First-principles data

Calculations on crystalline Ni on amorphous HfSiO4 with r2SCAN (remark: a learned potential made the glass) yield an electrode work function (WF) after interface cleavage of 4.822 eV and an unrelaxed W$_{sep}$ of 0.871 J/m^2.